DFT results

An Yb-on-Pb substitution in PZT 80/20 (No. 8) (2a (-0.0, 0, 0.41)) was studied in r²SCAN with HSE06 band edges, where its transition level above valence band (+1/0) equals 2.46 eV, its transition level below conduction band (+1/0) equals 1.53 eV, its transition level above valence band (0/-1) equals 3.57 eV, its transition level below conduction band (0/-1) equals 0.43 eV, its transition level above valence band (-1/-2) equals 3.72 eV and its transition level below conduction band (-1/-2) equals 0.28 eV.

The (0001) surface plane of Pt<sub>2</sub>Sn<sub>3</sub> (No. 194) (Sn termination above Pt) was studied in r2SCAN, where its surface energy equals 0.83 J/m2.

Within HSE06, the (100) surface plane of SrMgB<sub>2</sub>O<sub>5</sub> (No. 14) (O termination above O and MgB, from the bulk band edges) is found to have an ionization potential of 7.32 eV.

Within r2SCAN, the (100) surface plane of Y<sub>3</sub>ScO<sub>6</sub> (No. 36) (Y termination above 2 O, from the bulk band edges) is found to have an ionization potential of 3.94 eV.